Calculated properties

r2SCAN with semicore states predicts that an O atom (bonded to 2 Ga and 1 Zn at 1.87 to 2.00 Å) in InGaZnO4 (amorphous, quench rate = 270 K/ps) (non-defective cell, melt-quench realization 3) (remark: such values missed their lab check; a learned potential made the glass) has a quadrupole coupling C_Q of ¹⁷O of 5.59 MHz. r2SCAN meta-GGA gives an O atom (bonded to 3 In; to 4 In without the defect; 2.93 Å from the defect) at an O vacancy holding one H (charge +1; as H on metal; the missing O was bonded to 2 In and 1 Ga; nearest metals In at 2.0 Å, In at 2.2 Å, Ga at 2.9 Å, In at 3.3 Å and In at 3.9 Å) in a-InGaZnO (In:Ga:Zn = 4:1:1) (remark: such values missed their lab check; a learned potential made the glass; includes a lasting rearrangement of the glass) a quadrupole coupling C_Q of ¹⁷O of 3.89 MHz and a field-gradient asymmetry η of 0.28.